Calculated properties

an O vacancy near the interface of monoclinic HfO2(001) on amorphous SiO2, 5.9 Å into the monoclinic HfO2 from interface 2, total charge +1, reaction: H in the O vacancy → the vacancy + H on a nearby anion by r2SCAN + transition-state theory with a kT/h prefactor (remark: one path at one site in one model; not checked against measurements) -> decadic logarithm of the forward rate constant in 1/s, corrected for zero-point energy, at 125 °C -30.4, decadic logarithm of the forward rate constant in 1/s, corrected for zero-point energy, at 400 °C -12.5
Sb_2O≡Ga• centre near the interface of Al2O3 on Ga-terminated GaSb(001), 0.2 Å into the GaSb from interface 1, the upper cation-terminated (001) face of GaSb against Al2O3, total charge 0, reaction: Ga• + H2O → Ga-OH + H by r2SCAN+rVV10 + transition-state theory with a kT/h prefactor (remark: one path at one site in one model; more than one step, with one saddle converged; the released atom ends up bonded, not free; the reactants have a lower arrangement; not checked against measurements) -> decadic logarithm of the forward rate constant in 1/s, corrected for zero-point energy, at 125 °C 9.6, decadic logarithm of the forward rate constant in 1/s, corrected for zero-point energy, at 400 °C 11.2
Si(001) surface covered with SiO2, Si dangling bond (backed by three Si, a centre of the Pb family) near the interface, 0.9 Å into the Si from interface 1, total charge 0, reaction: Si-H + HF → Si-F + H2 by r2SCAN + transition-state theory with a kT/h prefactor (remark: one path at one site in one model; not checked against measurements) -> decadic logarithm of the forward rate constant in 1/s, corrected for zero-point energy, at 125 °C -3.3, decadic logarithm of the forward rate constant in 1/s, corrected for zero-point energy, at 400 °C 3.5, log10 of the reverse-reaction rate per second with zero-point vibrational energy correction, 125 °C -15.6, log10 of the reverse-reaction rate per second with zero-point vibrational energy correction, 400 °C -3.7
SiO2 on Si0.5Ge0.5(001) coherently strained to Si, Si dangling bond (backed by two Si and one Ge, a centre of the Pb family) near the interface, 0.9 Å into the Si0.5Ge0.5 from interface 1, total charge 0, reaction: Si-H → bare Si + H on a nearby anion by r2SCAN + transition-state theory with a kT/h prefactor (remark: one path at one site in one model; the same calculation in HSE06 missed its lab check) -> decadic logarithm of the forward rate constant in 1/s, corrected for zero-point energy, at 125 °C -12.1, decadic logarithm of the forward rate constant in 1/s, corrected for zero-point energy, at 400 °C -1.7
As_2O≡Ga• defect near the interface of Al2O3 on cation-ended In0.5Ga0.5As(001), 0.5 Å into the In0.5Ga0.5As from interface 2, the lower cation-terminated (001) face of In0.5Ga0.5As against Al2O3, total charge 0, reaction: Ga-H + NH3 → Ga-NH2 + H2 by r2SCAN + transition-state theory with a kT/h prefactor (remark: one path at one site in one model; not checked against measurements) -> decadic logarithm of the forward rate constant in 1/s, corrected for zero-point energy, at 125 °C -3.7, decadic logarithm of the forward rate constant in 1/s, corrected for zero-point energy, at 400 °C 3.3, log10 of the reverse-reaction rate per second with zero-point vibrational energy correction, 125 °C -2.8, log10 of the reverse-reaction rate per second with zero-point vibrational energy correction, 400 °C 3.9
O dangling bond (backed by one Al and one H) near the interface of amorphous Al2O3 on monolayer WSe2, 0.9 Å into the amorphous Al2O3 from interface 2, total charge 0, reaction: O-H → bare O + H on a nearby anion by r2SCAN+rVV10 + transition-state theory with a kT/h prefactor (remark: one path at one site in one model; not checked against measurements) -> decadic logarithm of the forward rate constant in 1/s, corrected for zero-point energy, at 125 °C 2.6, decadic logarithm of the forward rate constant in 1/s, corrected for zero-point energy, at 400 °C 7.0
C DB backed by three Si atoms near the 4H-SiC(1-100)/SiO2 interface, 1.2 Å into the 4H-SiC from interface 2, total charge 0, reaction: C• + H2 → C-H + H by r2SCAN+rVV10 + transition-state theory with a kT/h prefactor (remark: one path at one site in one model; the same calculation in HSE06 missed its lab check) -> decadic logarithm of the forward rate constant in 1/s, corrected for zero-point energy, at 125 °C 4.1, decadic logarithm of the forward rate constant in 1/s, corrected for zero-point energy, at 400 °C 8.0, log10 of the reverse-reaction rate per second with zero-point vibrational energy correction, 125 °C 7.1, log10 of the reverse-reaction rate per second with zero-point vibrational energy correction, 400 °C 9.7
N vacancy near the interface of SiO2 on the polar faces of Al0.25Ga0.75N, 0.7 Å into the Al0.25Ga0.75N from interface 2, the N face, (000-1), of Al0.25Ga0.75N against SiO2, total charge +2, reaction: H in the N vacancy → the vacancy + H on a nearby anion by HISS + transition-state theory with a kT/h prefactor (remark: one path at one site in one model; may include a change elsewhere in the stack; not checked against measurements) -> decadic logarithm of the forward rate constant in 1/s, corrected for zero-point energy, at 125 °C -7.7, decadic logarithm of the forward rate constant in 1/s, corrected for zero-point energy, at 400 °C 1.0
a regular Si-O bond near the interface of HfSiO4 on Si(001), 0.1 Å into the Si from interface 1, the upper (001) face of Si against HfSiO4, total charge 0, reaction: Si-O + H2 → Si-H + H-O by r2SCAN+rVV10 + transition-state theory with a kT/h prefactor (remark: one path at one site in one model; not checked against measurements) -> decadic logarithm of the forward rate constant in 1/s, corrected for zero-point energy, at 125 °C -15.1, decadic logarithm of the forward rate constant in 1/s, corrected for zero-point energy, at 400 °C -3.4, log10 of the reverse-reaction rate per second with zero-point vibrational energy correction, 125 °C 1.2, log10 of the reverse-reaction rate per second with zero-point vibrational energy correction, 400 °C 6.2
SiO2 on Si0.75Ge0.25(110) coherently strained to Si, Si dangling bond (backed by three Si, a centre of the Pb family) near the interface, 0.7 Å into the Si0.75Ge0.25 from interface 2, total charge 0, reaction: Si-H + H′2 → Si-H′ + HH′ by r2SCAN + transition-state theory with a kT/h prefactor (remark: one path at one site in one model; the same calculation in HSE06 missed its lab check) -> decadic logarithm of the forward rate constant in 1/s, corrected for zero-point energy, at 125 °C -16.8, decadic logarithm of the forward rate constant in 1/s, corrected for zero-point energy, at 400 °C -4.4, log10 of the reverse-reaction rate per second with zero-point vibrational energy correction, 125 °C -16.7, log10 of the reverse-reaction rate per second with zero-point vibrational energy correction, 400 °C -4.4
Si dangling bond backed by two Si and one Ge near the interface of the HfO2/SiO2 stack on Si0.5Ge0.5(001) strained to Si, 0.5 Å into the Si0.5Ge0.5 from interface 1, the upper (001) face of Si0.5Ge0.5 against SiO2, total charge +1, reaction: Si-H → bare Si + H in a nearby bond by HSE06 + transition-state theory with a kT/h prefactor (remark: one path at one site in one model; a carrier stays in the bands, so the reacting atoms have another charge; this method missed its lab check) -> decadic logarithm of the forward rate constant in 1/s, corrected for zero-point energy, at 125 °C -18.4, decadic logarithm of the forward rate constant in 1/s, corrected for zero-point energy, at 400 °C -5.4
intact Ga-O bond near the interface of amorphous SiO2 on (-201) β-Ga2O3, 0.0 Å into the β-Ga2O3 from interface 1, total charge 0, reaction: Ga-O + HCl → Ga-Cl + H-O by r2SCAN+rVV10 + transition-state theory with a kT/h prefactor (remark: one path at one site in one model; the bonds that change differ from those named; not checked against measurements) -> decadic logarithm of the forward rate constant in 1/s, corrected for zero-point energy, at 125 °C -3.8, decadic logarithm of the forward rate constant in 1/s, corrected for zero-point energy, at 400 °C 3.3, log10 of the reverse-reaction rate per second with zero-point vibrational energy correction, 125 °C -4.9, log10 of the reverse-reaction rate per second with zero-point vibrational energy correction, 400 °C 2.6